First-principles data

- WMo₃S₈ (Cm), 2D sheet, 1L: DFT-PBE ionization potential 5.9 eV